Computed values

Calculations on the band of the Si-O stretch of OH bonded to Si (mixed with the motion of the slab's own bonds; 3 modes per cell) at the reacting site after the step Hf-O-H* + ZnEt2 → Hf-O-ZnEt* + C2H6 (earlier: HfCl4 binds at O-H and loses Cl as HCl, then H2O replaces the grafted group's Cl with OH, releasing HCl (three times)) on hydroxylated (101) face of α-cristobalite SiO$_2$ with 4.9 OH nm⁻² present as single silanols (computational cell 1.6 nm² in area) with GGA-PBEsol (remark: not checked against measurements; another conformer than in r2SCAN+rVV10; the product may have lower forms; rough, from few k-points) yield an IR intensity per cell summed over both in-plane directions of 280 km/mol.